First-principles data

tetragonal BaAuAl2Ge [I4mm] was studied in DFT (PBEsol), where its density of states within about 0.4 eV of the Fermi level equals 0.328 states/eV per atom. A (11-20) film of BaCu2Al (about 13 Å thick (on the ordered crystal's own axes), with Sr for the outermost Ba) was studied in DFT (r2SCAN) (remark: doubtful), where its density of states within about 0.2 eV of the Fermi level equals 0.698 states/eV per atom. Within hybrid DFT (HSE06), tetragonal Mg2RhAu(110) surface [P4/mmm] (6.9 Å film) is found to have a work function of 4.18 eV. A Ga-on-B substitution (3-fold site) in hexagonal Ru2B3 [P6_3/mmc] (2.38% Ga) was studied in DFT (r2SCAN), where its lattice constant a equals 2.925 Å, its lattice constant c equals 12.81 Å, its mean distance from the doped site to its 3 nearest neighbours equals 2.069 Å and its change in volume per atom equals 1.480 %.